Computed values

Calculations on hexagonal ordered Cd0.5Zn0.5O in No. 187 with MACE-MPA-0 (machine-learned potential) yield an elastic tensor component C44 of 43.25 GPa.
With Stillinger-Weber (force field), we obtain for Hg6SeS2Te3 in P31m an elastic tensor component C44 of 15.64 GPa, a νH of 0.352, a longitudinal wave velocity of the polycrystalline aggregate of 2.961 km s⁻¹, a vt (polycrystal) of 1.416 km s⁻¹ and a Debye temperature from elastic constants of 153.2 K.